Computed values

According to PBEsol, neutral antisite yttrium on the lutetium sublattice (YLu) in YLuO₃ (space group R3c) (30 atoms per supercell, pure elements as reference) has an E_f of -0.05 eV.
According to HSE06, S substituting for N (site 3 of 6) in Hf2Zr2N3 (space group Cm) (1 in 18) has a ΔE_sub of 2.00 eV.
According to r2SCAN+D4, the La₆SbBi₅ (010) surface (space group C2/m) (13.9 Å thick film) has a workfunction of 3.50 eV.
At the r2SCAN level, a (0001) film of Mg₆Ir₂Rh (≈8-Å-thick layer with the outermost Mg substituted by Hg, indices in the ordered crystal's lattice basis) shows a workfunction of 4.16 eV.
At the SOGGA level, a neutral Rh vacancy in Cr2RhN (space group P-6m2) (36-atom cell, from the pure elements) (remark: doubtful: it includes the strain energy of another functional's geometry) shows an E_f of 3.68 eV.
At the HSE06 level, neutral interstitial hydrogen (Hᵢ) in CrAs₂ (space group Pnn2) (supercell of 36 atoms) shows a theoretical energy of the lowest unoccupied state relative to the highest occupied state of 0.000 eV.
At the r2SCAN level, a neutral missing niobium atom (VNb) in NbNi₄Al₅ (space group P4/mmm) (40 atoms per supercell, pure elements as reference) shows an E_f of 1.87 eV.
According to r2SCAN, Ag2Al2SO3 (space group C2) has an E_form of -1.85 eV per atom.
According to LDA, the Ba₂Ag₂CoO₂Se₂ (100) surface (space group I4/mmm) (8.1 Å thick film) (remark: doubtful: it includes the strain energy of another functional's geometry) has a surface energy of 0.99 J m-2.
At the PBEsol level, ordered In₀.₅Ga₀.₅ (space group Cmmm) shows an average DOS within approximately ±0.4 eV of the Fermi level of 0.421 states/eV per atom and an enthalpy of mixing ΔH_mix with respect to pure I4/mmm indium and I4/mmm gallium of 37.72 meV per atom.
According to PBEsol+SOC, a neutral missing hafnium atom (VHf) in Ba₂HfTe₄ (space group P2₁/m) (supercell of 28 atoms) (remark: doubtful: the moment doesn't fit the electron count, so bands are partly filled on this k-mesh) has a net spin magnetization integrated over the cell of 0.528 μ_B, a maximum spin magnetic moment on a single atom of 0.125 μ_B and a largest magnitude of the atomic orbital moment μ_L of 0.065 μ_B.
According to r2SCAN, the BaCuSbSe₃ (010) surface (space group P2₁/m) (6.2 Å thick film) has a surface energy of 0.45 J m-2.